diamond cubic Si (space group Fd-3m), interstitial C, net spin 1 μB at charge +1 and 0 μB at charge 0 / HISS / configuration-coordinate difference ΔQ between the q = +1 and q = 0 equilibrium geometries: 0.91 amu^½ Å / peak atomic displacement for the +1/0 charge-state pair: 0.08 Å
interstitial O near the interface of amorphous HfO2 on amorphous In3GaZn2O8, 5.1 Å into the amorphous HfO2 from interface 1, bonded to 3 Hf + 1 O at charge +2, bonded to 3 Hf at charge -2 / HSE (remark: one site in one model; one charge is only metastable; the glass itself may hold the carrier; the defect moves or rebonds away from this site; this method missed its lab check) / thermodynamic transition level ε(+2/0) relative to the valence band maximum of amorphous In3GaZn2O8: -0.28 eV / trap level (+2/0) below EC of a-In3GaZn2O8: 2.54 eV / thermodynamic transition level ε(+2/0) relative to the valence band maximum of amorphous HfO2: 0.16 eV / trap level (+2/0) below EC of a-HfO2: 5.39 eV
interstitial H in amorphous In-Al-Zn-O with an In:Al:Zn atomic ratio of 3:1:2, mean value over the sites / r²SCAN (remark: a learned potential made the glass; not checked against measurements) / Ea,min (single proton hop to another O, q = +1): 0.69 eV
polar orthorhombic (Pca21) Hf0.75Zr0.25O2 with Y on 12.5% of the cation sites and compensating vacancies on 3.12% of the O sites, stress-free, one quasi-random Hf21Zr7Y4O62 cell, uniform polarization reversal through the tetragonal structure / HSE06 on r2SCAN+rVV10 geometries (remark: not checked against measurements) / activation barrier for ferroelectric switching: 33.4 meV per formula unit
gallium zinc oxide (amorphous, 1 Ga per 1 Zn), O atom (neighbours Ga at 1.86 Å (which has 4 O), Ga at 1.93 Å (4 O), Ga at 1.97 Å (4 O); 1.86 Å from the defect) at an O vacancy (charge +2; the missing O was bonded to 2 Ga and 1 Zn; nearest metals Ga at 2.0 Å, Ga at 2.4 Å, Zn at 2.7 Å, Ga at 3.5 Å and Ga at 3.7 Å), convolved with a 1 eV broadening function, energies calibrated on the observed peak of ZnO / r2SCAN with half a core hole (remark: not checked against measurements; a learned potential made the glass) / O K-edge absorption intensity at the top of peak 1 of 3 (as a cross section): 1.05 Mb / absolute height of the 2nd of 3 peaks in the oxygen K-edge absorption spectrum: 1.22 Mb / photoabsorption cross-section σ at the 3rd of 3 O K-edge peaks: 0.55 Mb
polar Pca2₁ HfO2 with cation-site fractions of 6.25% Y and 3.12% W, zero pressure, one Hf29Y2WO64 SQS / GGA-PBEsol (remark: not checked against measurements) / mean electronic dielectric constant: 5.19
α-cristobalite SiO2(101) surface with 4.9 single silanol groups per nm², band of the C-H stretch of CH bonded to two C and O (2 modes per cell) at the reacting site after the step O-SiMe3* + [AlMe2(OiPr)]2 → O-Al2Me3(OiPr)2* + SiMe4 (earlier: SiMe3(NMe2) binds at O-H and loses NMe2 as HNMe2), 1.6 nm² supercell / rev-vdW-DF2 (remark: the product may have lower forms) / average length of the stretching bonds: 1.106 Å
an extra Ir atom in amorphous ZrSiO4, charge 0, mean over cells / r²SCAN (remark: not checked against measurements; a learned potential made the glass; a lower path may be missing) / migration energy barrier to a distance of 10 Å, referenced to the lowest site: 2.30 eV
bare Au(111), ordered monolayer of the sulfonic acid C18H38O3S (R-SO3H → RSO3* + ½ H2, R = octadecyl), 3.43 molecules per nm², 1 per cell / BEEF-vdW on rev-vdW-DF2 geometries (remark: not checked against measurements; without the herringbone reconstruction) / reaction energy per molecule relative to the uncoated surface and gas-phase molecules (negative = favorable): -1.01 eV / substrate workfunction (WF) before SAM deposition: 5.34 eV
glassy Ga2O3, O atom (bonded to 3 Ga; 3.60 Å from the defect) at an O vacancy (charge +2; the missing O was bonded to 3 Ga; nearest metals Ga at 2.1 Å, Ga at 2.1 Å, Ga at 2.2 Å, Ga at 3.1 Å and Ga at 3.1 Å) / r²SCAN (remark: such values missed their lab check; a learned potential made the glass) / C_Q (e²qQ/h) of ¹⁷O: 3.87 MHz / asymmetry ηQ of the quadrupole coupling tensor: 0.62
a free-standing (101) film of 8 cation layers cut from polar orthorhombic (Pca21) HfO2, polar axis c, with 1 HF taken up on each face per 36 Å² cell / r2SCAN+rVV10 (remark: not checked against measurements; the bare film is only metastable; it may have no barrier to the lower form; sensitive to the arrangement of H; only metastable) / ionisation potential shift relative to the clean slab (measured from the bulk valence band maximum, averaged over the two faces): 1.13 eV
4H-CSi, H_i–Si_C, C_h site, net magnetic moment 0 μB at q = +1 and 1 μB at q = 0, not the lowest-energy form but a metastable one at q = +1 / DD-r2SCAN (remark: one charge is never the lowest (negative U); one vibration describes it poorly; such values missed their lab check) / HR factor, q = +1, starting at the q = 0 geometry: 12 / effective phonon energy at charge +1, +1/0 configuration coordinate: 77 meV / effective phonon energy at charge 0, +1/0 configuration coordinate: 94 meV / emission FWHM at 0 K for hole capture in charge state 0: 0.49 eV
wurtzite GaN (space group P63mc), Ca on Ga's site next to Si on Ga's site, in its lowest form at each charge / HSEsol (remark: not checked against measurements) / relaxation volume ΔV_rel of the 0 charge state: 5.2 Å3 / slope of the defect formation energy versus biaxial strain in the (001) plane (tensile positive) for charge state 0: -160 meV/% / strain derivative of the defect formation energy for uniaxial stress along [100] (tensile strain positive), charge state 0, minimum over defect orientations: -81 meV/% / dE_f/dε for uniaxial stress ∥ [100] (ε > 0 in tension, q = 0, max. over orientations): -40 meV/%
Ga dangling bond (backed by three N) with added NH2 near the interface of HfO2 on GaN(0001), 0.7 Å deep in GaN, interface 1, Ga-face (0001) GaN/HfO2 / HSE (remark: one site in one model; the site was built around H, so may be tight; a lower structure may be missing; the passivant also bonds to other atoms; its depth differs with its charge; not checked against measurements) / binding energy with respect to a gas-phase NH2 radical, positive when bound, with charge q = 0 before and after: 4.18 eV / NH2 dissociation energy to the free NH2 radical, Fermi level at the valence-band edge of GaN: 2.92 eV / NH2 binding energy vs. the free radical, positive when bound, EF at GaN mid-gap: 2.91 eV / binding energy (positive if bound) relative to a free NH2 radical, Fermi level at the CBM of GaN: 4.18 eV
a shorted capacitor of tetragonal (P4mm) PbTiO3 (001) between VN(001) electrodes, 16 cation planes thick, ending in TiO2 below and PbO above, rock-salt VN strained to fit the film, abrupt single-domain model, polarized away from the top interface, planes counted from the interface that the polarization points away from / r2SCAN+rVV10 (remark: not checked against measurements; the electrode is strained by up to 5.3%) / DOS at the Fermi level in cation layer 13: 0.0062 per eV per cation / DOS at the Fermi level in cation layer 14: 0.61 per eV per cation / DOS at the Fermi level in cation layer 15: 0.0046 per eV per cation / DOS at the Fermi level in cation layer 16: 0.062 per eV per cation
AlN, Mg_Al–C_N, charge 0, spin 1, about Cs symmetry, nucleus: N with 4 Al at 1.88 to 1.90 Å, 2.97 Å from the atom with the most spin, mean of 2 alike / HSE (remark: the ground state is unsure) / a_iso(¹⁴N): 3.37 MHz / axial part b of the ¹⁴N hyperfine interaction (A∥ = a_iso + 2b): 1.83 MHz / ∫(ρ↑ − ρ↓) dV over the atom's Voronoi cell: 0.063 electrons / s-projected spin magnetization within the atom's PAW sphere: 0.003 electrons / p-orbital spin population in the atom's PAW sphere: 0.045 electrons
reaction Mo((CH3)3CN)2Cl2* → Mo((CH3)3CN)2Cl* + Cl* on Mo(110) precovered with 9.1 NH per nm², 1.75 nm² surface supercell / rev-vdW-DF2 (remark: this method missed its lab check on clean surfaces' barriers; the layer rearranges into a higher form than its reference, and a lower one may exist; the layer has a lower arrangement that the search missed; the barrier may be far too high, as the path may not begin at the reactant's lowest pose; no saddle was found on the path) / proposed-path barrier height above the adsorbed initial state: 0.31 eV
amorphous In-Ga oxide (In:Ga = 2:1), O atom (bonded to 2 In and 1 Ga; 2.98 Å from the defect) at an O vacancy holding one H (charge +1; as H on metal; the missing O was bonded to 1 In and 2 Ga; nearest metals Ga at 1.9 Å, Ga at 2.5 Å, In at 2.6 Å, In at 2.9 Å and Ga at 3.6 Å) / LAK on r2SCAN geometries (remark: such values missed their lab check; a learned potential made the glass) / C_Q (e²qQ/h) of ¹⁷O: 3.86 MHz
Si–Si scission by aqueous HF/H3O⁺ in SiH2(OH)-SiH3 (Si cluster model), 3 extra explicit H2O, [preassociated etchant] = 1 M, associative mechanism / ωB97M-V/C-PCM//B3LYP-D4 (remark: this method missed its lab check; the change with temperature is unreliable) / log10(k_Eyring/s⁻¹) per bond at 80 °C with 1 mol/L pre-associated etchant: -6.5
(111) face of TiN with NH filling all positions of the missing next nitrogen layer, surface N atom (bonded to 2 H and 3 Ti; donating an H bond to Br; 0.2 Å above the adsorbate-free surface's top heavy atom) beside reacted HBr (split into Br (with no bond to the surface) and H (on N)), coverage = 1.08/nm2 / PBEsol ΔSCF on r2SCAN+rVV10 geometries (remark: its lab check passed, but had no case like this; an idealized termination; other products may be lower) / EB(N 1s) (EF = 0, calibrated to one experimental line): 397.78 eV / N 1s chemical shift referenced to the substrate's own N 1s line: 0.35 eV
Sr/Zr co-substituted GaN in the layered hexagonal phase, kept flat, with cation-site fractions of 4.17% and 4.17%, respectively, zero pressure, one Ga44Sr2Zr2N48 SQS / r2SCAN+rVV10 / ECN(N): 3.5 / mean bond length at N sites: 1.957 Å
unpassivated (10-10) face of wurtzite ZnO, ordered monolayer of the amine C6H7N (R-NH2 → RNH2*, R = phenyl), 1-molecule cell, 2.98 molecules/nm² / rev-vdW-DF2 (remark: this kind of calculation missed its lab check; such tilts were far too large) / tail tilt angle θ from the surface normal: 53 °
the reaction Ir(EtCp)(cod)* → Ir(cyclo[C(CHCH3)CHCHCHCH])(cod)* + H* on Ir(211) precovered with 1.1 (EtCp) per nm², 1.82 nm² cell, cod: 1,5-cyclooctadiene / rev-vdW-DF2 (remark: this method missed its lab check on clean surfaces' barriers; the layer rearranges into a higher form than its reference, and a lower one may exist; the search may have missed a lower arrangement of the layer; any barrier to entering the layer is left out) / apparent activation barrier, referenced to the gas-phase reactant: -2.94 eV
gaseous AlOCl, name: chlorooxoaluminium / binary-encounter-Bethe (BEB) theory on G0W0 levels//ωB97X-D3(BJ) (remark: not checked against measurements) / electron-impact total ionization cross section (TICS) at 12 eV: 0.334 Å² / electron-impact total ionization cross section (TICS) at 15 eV: 1.25 Å² / electron-impact total ionization cross section (TICS) at 20 eV: 3.14 Å² / electron-impact total ionization cross section (TICS) at 30 eV: 5.60 Å² / electron-impact total ionization cross section (TICS) at 50 eV: 7.58 Å² / electron-impact total ionization cross section (TICS) at 70 eV: 7.96 Å²